When the Y–H complex (Y_Hf–Hᵢ) in m-HfO₂ (M_tot = 0 μ_B at q = 0, M_tot = 1 μ_B at q = -1) is calculated with r2SCAN meta-GGA (remark: one charge is never the lowest (negative U); one charge would lose its carrier to a band; the host also self-traps holes; such energies were too low in their lab check), the vertical photoluminescence energy for hole capture at charge -1 is 3.90 eV.